According to HSE06 (relaxed in HSE06), self-trapped holes (a peroxide at charge +2) in amorphous In-Ga-Zn oxide (In:Ga:Zn = 2:1:2) (on atoms within a few Å of an O site at the top of the valence band, originally bonded to Zn at 1.91 Å, Zn at 1.95 Å, In at 2.04 Å, Zn at 2.22 Å) (remark: a learned potential made the glass; not checked against measurements, and a related check on crystals missed; one site in one model) has a double donor level (2+/+) below E<sub>c</sub> of 1.42 eV, a transition level (2+/0) above E<sub>v</sub> of 0.82 eV and a double donor level (2+/+) above E<sub>v</sub> of 1.04 eV.
At the r²SCAN level, substitutional N on the O site in amorphous Ga-Zn-O (Ga:Zn = 5:1) (at an O site originally bonded to Ga at 1.84 Å, Ga at 1.88 Å, Ga at 1.90 Å) (remark: a learned potential made the glass; not checked against measurements, and a related check on crystals missed; a single hole may be bound too weakly; one site in one model) shows a donor ionization energy (+/0) of 1.81 eV, an acceptor level (0/-) below E<sub>c</sub> of 1.07 eV, a donor level (+/0) above E<sub>v</sub> of 0.42 eV and an acceptor ionization energy (0/-) of 1.16 eV.